ωB97X-D3(BJ) run on gas-phase ligand exchange MoHCp(CO)3 + Al(CH3)3 → MoH(CH3)(CO)3 + Al(CH3)2Cp finished: entropy change of the reaction at 298 K and 1 bar = 27.9 J/(mol K), ΔZPE of reaction = -7.3 kJ/mol
PBEsol ΔSCF on HSE06 geometries run on amorphous Al2O3 on amorphous InGa3Zn2O8, O atom (bonded to 1 Al at 1.76 Å, 1 Zn at 2.00 Å and 1 In at 2.11 Å; 2.4 Å from the defect's centre; 1.8 Å into the amorphous InGa3Zn2O8 from the interface) at N on O's site with added H (charge +4; spin moment 2 μB; 0.4 Å into the amorphous InGa3Zn2O8 from the interface) in a stack (remark: atoms' shifts narrowly missed their lab check; one small model of the interface; includes a wider rearrangement of the stack; an unsure alignment) finished: initial-state component of the O 1s binding-energy shift, referenced to the average peak position inside the pristine a-InGa₃Zn₂O₈ = -0.10 eV, total minus initial-state O 1s BE shift, both measured from the mean line inside the amorphous InGa₃Zn₂O₈ with the defect absent = 0.10 eV
LAK with a full core hole on r²SCAN geometries run on amorphous oxide with a metal composition of In:Ga:Zn = 2:1:2, O atom (neighbours Zn at 1.99 Å (which has 5 O), In at 2.18 Å (5 O), In at 2.24 Å (5 O), In at 2.26 Å (6 O)), no defects, quench #6, broadening = 1 eV, energy calibrated to expt. ZnO peak (remark: not checked against measurements; a learned potential made the glass) finished: cross section at the 1st of 4 maxima in the O K-edge NEXAFS spectrum = 1.07 Mb, O K-edge XAS peak cross-section (peak 2 of 4) = 0.66 Mb, photoabsorption cross-section σ at the 3rd of 4 O K-edge peaks = 0.38 Mb, peak absorption cross section σ_peak at the oxygen K edge (4th peak out of 4) = 0.38 Mb
r²SCAN-D4/SMD//B3LYP-D4 with no outer waters run on aqueous conversion of [WO2(C2H2O3)(OH)2]²⁻ (distorted octahedral, singlet, ligand bound by 1 alcohol O and 1 carboxyl O) to [WO3(C2H2O3)(H2O)]²⁻ (octahedral, singlet, ligand bound by 1 alcohol O and 1 carboxyl O), balanced by liquid water; ligand, in any protonation state: glycolate (remark: not checked against measurements) finished: ΔG°(25 °C) = 5.9 kJ/mol
ωB97X-D3(BJ) run on the gas-phase protolysis Hf(NH2)3F + NH3 → Hf(NH2)4 + HF finished: newly formed Hf–N bond distance in product 1 = 2.05 Å, MBO of the newly formed Hf–N bond in product 1 = 1.09, Hirshfeld stockholder charge on the first product's hafnium atom = 0.78 e, H-F distance (new bond, second product) = 0.93 Å, Mayer bond order between the newly bonded H and F atoms in the second product = 0.97
HSE run on missing O atom with S added, near the boundary of amorphous Al₂O₃ on amorphous InGaZnO₄, within non-crystalline Al₂O₃, 0.6 Å from interface no. 1 (remark: one site in one model; the passivant doesn't stay bonded at the defect; includes a wider rearrangement of the stack; an unsure charge correction; its depth differs with its charge; this method missed its lab check) finished: (+6/+4) charge transition level above the VBM of amorphous InGaZnO₄ = 1.27 eV
HSE06+rVV10 on r²SCAN+rVV10 geometries run on one Sr adatom on free-standing monolayer 1H-MoS₂ with a pore made by emptying the three S columns around one ring (remark: not checked against measurements) finished: energy barrier for passing through the monolayer from the landing site = 4.17 eV
rev-vdW-DF2//r²SCAN+rVV10 run on β-Si₃N₄(0001) terminated with 6.0 NH₂/nm² and 6.0 NH/nm², etch step (*N)2(*NH)Si(NH2) + HF(g) → (*N)(*NH)SiF(NH2) + *NH (HF breaking the Si-N back bond (to *N)), in-plane supercell area: 1.50 nm2 (remark: not checked against measurements) finished: energy of reaction, separated reactants to product = 0.06 eV, E_rxn at the lowest-energy site found, separated reactants → product = -0.27 eV
r²SCAN+rVV10 run on clean Ir(111), band of the symmetric C-H stretch of CH2 bonded to C and Ir (mixed with the antisymmetric C-H stretch of CH3 bonded to C; one mode per cell) at the reacting site after the step ZnEt2 → ZnEt* + Et*, slab model with a cell area of 1.0 nm² (remark: the product may have lower forms) finished: average interatomic distance in the bonds that stretch = 1.095 Å
r²SCAN run on an extra Ir atom in densified amorphous SiO2, charge +3, mean over cells' lowest sites (remark: this method missed its lab check; the glass is a bond-switching model) finished: first-neighbour distance of the Ir atom = 2.02 Å
harmonic transition-state theory on optB88-vdW//rev-vdW-DF2 run on surface reaction Ru(CH₂CHCHCH₂)(CO)₃(ads) → Ru(CO)₃(ads) + CH₂CHCHCH₂(ads) on CO-covered Ru(0001) (7.5 CO per nm²), periodic surface cell of 1.59 square nanometres (remark: the same calculation in rev-vdW-DF2 missed its lab check on clean surfaces' barriers; the saddle has no imaginary mode on a rigid slab; may be too fast, as any rise to the separated fragments isn't counted) finished: 200 °C forward rate constant, log10(k/s⁻¹) = -0.2, 300 °C forward rate constant, log10(k/s⁻¹) = 2.3, 400 °C forward rate constant, log10(k/s⁻¹) = 4.0, log10 of the reactive sticking coefficient at 300 °C, neglecting site blocking by the layer = 0.0
rev-vdW-DF2 run on the transition state for diffusion of H into the Mo(110) surface, the most weakly bound atom of an adsorbed layer of 10.7 H atoms/nm² (6 per cell), with the others left on the surface, between its most stable site on the surface and that up to 2.15 Å deep (remark: the saddle leads to a state with another adatom moved) finished: signed vertical distance of H above the clean slab's top atoms = -0.29 Å, distance from the hydrogen atom to its nearest molybdenum neighbor = 1.83 Å, nearest H–H distance for the H atom = 2.21 Å, shortest distance from this hydrogen atom to another hydrogen atom of the layer = 2.21 Å
r²SCAN+rVV10 run on α-cristobalite SiO₂(101) surface with 4.9 NH₂/nm², band of the Si-N stretch of NH2 bonded to Si (mixed with the motion of the slab's own bonds; 7 modes per cell) at the reacting site before the step N-H* + HfCl4 → N-HfCl3* + HCl, slab model with a cell area of 1.6 nm² (remark: not checked against measurements; one of several forms of this termination) finished: out-of-plane IR intensity per cell = 260 km/mol
HSE06 ΔSCF on r²SCAN+rVV10 geometries run on pristine AlN(101̄0), N atom (bonded to H and 2 Si, and to Al of the surface; donating an H bond to N) of intact adsorbed SiMe3(NHSiMe3), adsorbed at an areal density of 0.59/nm² (remark: its lab check passed, but had no case like this; at best metastable, as a reacted form is lower) finished: EB(N 1s) (adsorbate-free surface E_vac = 0, calibrated to one experimental line) = 404.01 eV, N 1s chemical shift referenced to the substrate's own N 1s line = 2.88 eV
ωB97X-D3(BJ) run on the gas-phase addition Mo((CH3)3CN)2(N(CH3)2)2 + SiH4 → MoH(SiH3NC(CH3)3)((CH3)3CN)(N(CH3)2)2 finished: distance in the product between the formerly bonded Si and H atoms = 3.64 Å, Mayer bond order of the broken Si-H bond in the product = 0.00, Mo–H internuclear separation for the product's new bond = 1.68 Å, product Mayer bond order for the newly created Mo–H bond = 0.91, Si–N internuclear separation for the product's new bond = 1.78 Å, product Mayer bond order for the newly created Si–N bond = 0.87
RPBE at r²SCAN's lattice run on ordered Hf₀.₅Zr₀.₅O₂ (Pc, No. 7), pair made of substitutional Si on the Hf site and an O monovacancy, polar orthorhombic phase, Hf and Zr in alternate (001) planes, charge -2, at a 3-fold site of O, C1 symmetry, atom: the defect's Si, with 2 O, 1 Zr and 1 Hf as neighbours finished: highest local vibrational mode (LVM) frequency with only this atom allowed to move = 448 cm-1
rev-vdW-DF2 run on Si(100)-(2×1), with one H on each dimer atom, band of the C-C stretch of CH bonded to two C and Ru (mixed with the bend of CH bonded to two C and Ru; the higher in wavenumber of 2 such; 2 modes per cell) at the reacting site after the step Si-H* + RuCp2 → Si-Ru(C5H5)* + CpH, 1.2 nm² cell (remark: the product may have lower forms) finished: average interatomic distance in the bonds that stretch = 1.437 Å
PBE0-D3(BJ)/SMD//B3LYP-D4 run on HCl-mediated Al–O bond scission in the Al₂O₃ model cluster AlCl₂(H₂O)-OAl(OH)₂(H₂O) in water, with 3 extra waters treated explicitly, 1 mol L⁻¹ preassembled etchant, metal first coordinates the incoming group (remark: this method missed its lab check; includes the metal's uptake of water; the metal may hold too few waters; forms with a further bridge, which can be much lower, were left out) finished: G(reactant complex) − G(separated reactants) at 25 °C = -39.8 kJ/mol, Gibbs energy of activation for TS1 measured from the separated reactants (Al-Cl formation and H transfer, 25 °C) = -7.9 kJ/mol, ΔG(INT) relative to isolated reactants (bond unbroken, new metal-bound group other than H₂O, T = 25 °C) = -15.1 kJ/mol, relative free energy of TS2 at 25 °C (Al-O cleavage, separated reactants taken as zero) = 28.2 kJ/mol, product-complex free energy at 25 °C, referenced to the free reactants = 3.6 kJ/mol
transition-state theory on r²SCAN+rVV10 with PBEsol's prefactor run on one adsorbed magnesium atom at a step with a triangular microfacet (B type) on the (0001) surface of hafnium (remark: this method missed its lab check on barriers; the slab's magnetism may be an artefact) finished: terrace hopping rate per path at 25 °C = 1.2e+10 s⁻¹, terrace hopping rate per path at 100 °C = 3.6e+10 s⁻¹, terrace hopping rate per path at 250 °C = 1.3e+11 s⁻¹
r²SCAN+rVV10 run on Ge(100)-(2×1), with one H on each dimer atom, reaction Ge-H* + Ti(OiPr)4 → Ge-Ti(OiPr)3* + iPrOH (ligand exchange on a hydrogen-ended surface), 1.28 nm² cell (remark: crowded by its periodic images; the saddle may be that of another motion) finished: d(H–O) at the TS (bond formed) = 1.04 Å, d(Ti–Ge) at the TS (bond formed) = 3.71 Å, transition-state interatomic distance of the Ge–H bond broken in the reaction = 2.10 Å, transition-state interatomic distance of the Ti–O bond broken in the reaction = 2.00 Å, lower bound on the magnitude of the imaginary frequency at the transition state = 36 cm-1
r²SCAN ΔSCF run on amorphous oxide with a metal composition of In:Ga:Zn = 2:1:1, Zn atom (neighbours O at 1.98, 2.01, 2.08 and 2.12 Å; H at 1.68 Å; nearest metal Zn at 2.74 Å; 1.68 Å from the defect) at an O vacancy holding one H (charge -1; as H on metal; the missing O was bonded to 1 In, 1 Ga and 1 Zn; nearest metals Ga at 1.5 Å, In at 1.9 Å, Zn at 2.4 Å, Ga at 3.4 Å and Ga at 3.6 Å) (remark: not checked against measurements; a learned potential made the glass; it may ionize in a larger cell; metals trap two of the electrons, and in HSE06 such forms are almost never as stable as charge +1; without the cell's charged background, about 0.2 eV higher per unit of positive charge) finished: Zn 2p core-level binding energy shift relative to the Zn average in the defect-free film = -0.30 eV
r²SCAN run on amorphous oxide with a metal composition of In:Ga:Zn = 3:1:1, O atom (bonded to 3 In at 2.01 to 2.15 Å), quenched sample no. 5, free of defects (remark: such values missed their lab check; a learned potential made the glass) finished: ¹⁷O quadrupolar coupling constant C_Q = 4.62 MHz, quadrupolar asymmetry parameter ηQ = 0.13
DD-PBE0 run on O-site F in amorphous Ga-Zn mixed oxide ([Ga]:[Zn] = 2:1), at an O site with original Ga–O bond lengths of 1.84, 1.86 and 1.89 Å (remark: a learned potential made the glass; not checked against measurements; one site in one model; a lower form exists) finished: Fermi level, counted upwards from the conduction band minimum, at which the ion takes two electrons and parts into a neutral O vacancy and a distant ion (charge +1) = -0.27 eV
HSE06 (relaxed in HSE06) run on an O vacancy holding one H in amorphous Ga-Sn oxide (Ga:Sn = 1:1), Fermi level at the conduction band minimum, against ½O2 and ½H2 (remark: a learned potential made the glass; not checked against measurements; some of its traps are shallow in r2SCAN, and may ionise in a larger cell; at some sites another trap is over 1 eV lower) finished: root-mean-square deviation of the formation energy from its site average, charge -1 = 0.66 eV
optB88-vdW run on SnS₂ (P3̄m1, No. 164), 1T, tensile strain along [101̄0] with all other stresses allowed to relax (remark: past the first instability in r2SCAN+rVV10) finished: Cauchy stress at 15% tensile strain = 9.18 GPa, Cauchy stress at 17.5% tensile strain = 9.35 GPa, Cauchy stress at 20% tensile strain = 9.06 GPa
PBEsol on r²SCAN geometries run on ZrB₂ (P6/mmm, No. 191), migration of the Ir interstitial (remark: not checked against measurements) finished: migration energy in the (001) plane = 3.67 eV, upper bound on the migration barrier for three-dimensional diffusion = 4.06 eV, energy of the true interstitial relative to the lowest-energy configuration, in which it occupies a host site = 3.33 eV, Em for the direct interstitial mechanism, solute never residing on a host site = 0.48 eV
GGA-PBEsol run on wurtzite ZnO with Li on 4.17% of the cation sites and compensating vacancies on 2.08% of the O sites, cell and ions relaxed to zero stress, one Zn₄₆Li₂O₄₇ SQS cell, single ferroelectric domain (remark: not checked against measurements) finished: piezoelectric constant e33 = 1.20 C m⁻², piezoelectric constant e31 = -0.63 C m⁻², piezoelectric constant e15 = -0.47 C m⁻², effective piezoelectric stress coefficient e31,f of a clamped film = -1.24 C m⁻²
r²SCAN run on a-GaZnO (Ga:Zn = 1:1), O atom (bonded to 2 Ga and 1 Zn; 3.35 Å from the defect) at interstitial H (charge +1; as a hydroxyl; nearest metals Ga at 2.4 Å, Zn at 2.5 Å, Ga at 2.6 Å, Zn at 3.1 Å and Zn at 3.1 Å) (remark: such values missed their lab check; a learned potential made the glass; includes a lasting rearrangement of the glass) finished: ¹⁷O quadrupolar coupling constant C_Q = 4.80 MHz, quadrupolar asymmetry parameter ηQ = 0.32
rev-vdW-DF2 run on SiH3Cl adsorbed on Si-terminated MnP-type RhSi(011) (axes b < a < c) precovered with 4.4 CH2CHCH2 per nm², periodic surface cell of 1.58 square nanometres (remark: this method missed its lab check on clean surfaces; an adsorbed state may be short-lived; it binds differently on the clean surface) finished: E_ads − E_ads(clean surface), positive if weaker = 0.28 eV
rev-vdW-DF2 run on splitting of SiH₃N(CH₃)₂* into N(CH₃)₂* and SiH₃* on the silicon-terminated (101̄2) face of NbSi₂ already carrying 9.1 adsorbed chlorine atoms per square nanometer, periodic surface cell of 1.53 square nanometres (remark: this method missed its lab check on clean surfaces' barriers; the layer has a lower arrangement that the search missed; the surface itself rearranges; the layer rearranges into a higher form than its reference, and a lower one may exist; the search may have missed a lower arrangement of the layer; may include a further rebuilding of the surface) finished: apparent activation barrier, referenced to the gas-phase reactant = 0.68 eV
RPBE on rescaled r²SCAN geometries run on V₂N (P3̄1m, No. 162), O interstitial, preferred site, O from H₂O with H₂ evolution (remark: not checked against measurements) finished: solution energy E_sol excluding zero-point energy = 0.72 eV, zero-point-corrected dissolution energy (zero-point term from r²SCAN) = 0.52 eV
ωB97M-V/SMD//B3LYP-D4 run on acid-hydrolytic rupture of the Si–N linkage of Si(NH₂)₃-NH₂ (a molecular model of silicon nitride) by H₃O⁺ in aqueous media, microsolvated by 4 extra waters, 1 mol/L etchant, associative route (remark: this method missed its lab check; ωB97M-V's Si-N barriers are far below those from measured etch rates) finished: ΔE‡_elec(gas) contribution to ΔG‡ (25 °C) = 66.7 kJ/mol, continuum solvation component of the Gibbs free energy barrier at 25 °C = -4.5 kJ/mol, zero-point vibrational energy (ZPVE) contribution to the Gibbs energy of activation at 25 °C = -16.3 kJ/mol, finite-temperature enthalpy correction to the Gibbs free energy barrier (without ZPVE) at 25 °C = 5.1 kJ/mol, entropy term (-TΔS) of the free energy barrier at 25 °C = -13.1 kJ/mol